r²SCAN gives CdInAlSe3Te in P1 (+3.6% uniaxial deformation along [100], cell otherwise fixed) a mean distance to the nearest neighbour of 2.519 Å, a shortest distance from Al to its first shell of neighbours of 2.416 Å and a longest distance from Al to its first shell of neighbours of 2.644 Å. PBEsol predicts that BaNiO3 (barium nickel oxide) in P6_3mc (+2.4% uniaxial deformation along [1-100], cell otherwise fixed) (remark: doubtful: the cells may differ in a second way, such as a distortion that only some of them made, so their differences needn't come from the stated change) has a mean distance to the nearest neighbour of 2.058 Å, a shortest distance from O to its first shell of neighbours of 1.872 Å and a longest distance from O to its first shell of neighbours of 1.872 Å. r²SCAN predicts that WRuIr2 intermetallic in I-4m2 (same cell size and shape as WRuNi2) has a mean distance to the nearest neighbour of 2.606 Å and a mean distance from the Ir site to its 12 nearest neighbours of 2.609 Å. r²SCAN gives BaSrSn2S4 in P2/m (on the lattice of BaSrSn2Se4) a mean distance to the nearest neighbour of 3.102 Å and a mean distance from the S site to its 6 nearest neighbours of 3.139 Å. r²SCAN predicts that La2ZnHfO6 in R-3 (on the lattice of La2ZnPtO6) has a mean distance to the nearest neighbour of 2.106 Å and a mean distance from the Hf site to its 6 nearest neighbours of 2.042 Å. HSE06+D3 gives Bi2OS2 in P4/nmm (sheared by +6.75% between the [001] and [100] axes) a mean distance to the nearest neighbour of 2.457 Å, a shortest distance from O to its first shell of neighbours of 2.300 Å and a longest distance from O to its first shell of neighbours of 2.351 Å. r²SCAN predicts that Zr4N3 (zirconium nitride) in Cmmm (same cell size and shape as Ti4N3) has a mean distance to the nearest neighbour of 2.107 Å and a mean distance from the Zr site to its first shell of neighbours of 2.111 Å. r²SCAN predicts that B3N2As in P3m1 (same cell size and shape as B3N2P) has a mean distance to the nearest neighbour of 1.601 Å and a mean distance from the As site to its 4 nearest neighbours of 1.894 Å. r²SCAN gives CuAu-I ordered InGaAs2 (+3% uniaxial deformation along [001], cell otherwise fixed) a mean distance to the nearest neighbour of 2.543 Å, a shortest distance from In to its first shell of neighbours of 2.648 Å and a longest distance from In to its first shell of neighbours of 2.648 Å. r²SCAN predicts that Sc4As3S in Cmmm (on the lattice of Sc4As3Se) has a mean distance to the nearest neighbour of 2.732 Å and a mean distance from the S site to its 6 nearest neighbours of 2.740 Å. r²SCAN gives Ti3Ni2Zn3 intermetallic in P-62m (same cell size and shape as Ti3Ni2Au3) a mean distance to the nearest neighbour of 2.586 Å and a mean distance from the Zn site to its 12 nearest neighbours of 2.847 Å. PBEsol predicts that rock-salt SnTe (-2.25% uniaxial deformation along [001], cell otherwise fixed) has a mean distance to the nearest neighbour of 3.072 Å, a shortest distance from Te to its first shell of neighbours of 3.072 Å and a longest distance from Te to its first shell of neighbours of 3.142 Å. r²SCAN predicts that Ba2FeTaO6 (barium iron tantalum oxide) in Fm-3m (same cell size and shape as Ba2AlTaO6) has a mean distance to the nearest neighbour of 2.148 Å and a mean distance from the Fe site to its 6 nearest neighbours of 2.012 Å. r²SCAN gives YAu5 intermetallic in P6/mmm (same cell size and shape as YZn5) a mean distance to the nearest neighbour of 2.644 Å and a mean distance from the Au site to its first shell of neighbours of 2.588 Å. PBEsol predicts that ZnAsP in Cm (on the lattice of HgAsP) has a mean distance to the nearest neighbour of 2.631 Å and a mean distance from the Zn site to its 12 nearest neighbours of 3.440 Å. r²SCAN gives AlGe2Sb in I-42d (same cell size and shape as GaGe2Sb) a mean distance to the nearest neighbour of 2.527 Å and a mean distance from the Al site to its 4 nearest neighbours of 2.485 Å. r2SCAN+D3(BJ) predicts that As3PSe6 in Pm (same cell size and shape as As3PTe6) has a mean distance to the nearest neighbour of 2.413 Å and a mean distance from the Se site to its first shell of neighbours of 2.792 Å. r²SCAN gives Sr3BAsO3 in P6_3/mmc (same cell size and shape as Ca3BAsO3) a mean distance to the nearest neighbour of 1.991 Å and a mean distance from the Sr site to its first shell of neighbours of 2.496 Å. r²SCAN predicts that YPdAs in F-43m (on the lattice of YPdSb) has a mean distance to the nearest neighbour of 2.848 Å and a mean distance from the As site to its 4 nearest neighbours of 2.848 Å. HSE06 predicts that Cs2AuBr (cesium gold bromide) in R3m (same cell size and shape as Cs2AuI) has a mean distance to the nearest neighbour of 3.808 Å and a mean distance from the Br site to its 6 nearest neighbours of 3.804 Å. PBEsol gives CdMn4Se4Te in Cm (on the lattice of CdZn4Se4Te) a mean distance to the nearest neighbour of 2.479 Å and a mean distance from the Mn site to its 4 nearest neighbours of 2.500 Å. PBEsol predicts that TaIrPtAl intermetallic in R3m (remark: doubtful) has a mean distance to the nearest neighbour of 2.709 Å, a lattice constant a of 4.432 Å, a lattice constant c of 10.88 Å and a mean distance from the Pt site to its 8 nearest neighbours of 2.716 Å. r²SCAN gives B3 BeS (+2% (111) biaxial strain, out-of-plane dimension fixed) a mean distance to the nearest neighbour of 2.119 Å, a shortest distance from Be to its first shell of neighbours of 2.119 Å and a longest distance from Be to its first shell of neighbours of 2.145 Å. r²SCAN gives TiCo2Ge in Fm-3m (+2% biaxial strain in the (110) plane, other dimensions held) a mean distance to the nearest neighbour of 2.529 Å, a shortest distance from Ge to its first shell of neighbours of 2.528 Å and a longest distance from Ge to its first shell of neighbours of 2.565 Å.